Computed values

Q: What does PBE0@PBE give for the Cd2 Se1 Te1(11-20) surface (P3m1) (slab thickness = 6.8 Å)?
A: The electron affinity is 3.44 eV.

Q: What does PBEsol give for a neutral gallium-on-aluminum antisite (site 3 of 3) in Al5 As7 Ga2 (P1) (28-site supercell)?
A: The mean outward shift of the defect site's first shell of neighbours is 0.006 Å and the largest shift of a host atom is 0.006 Å.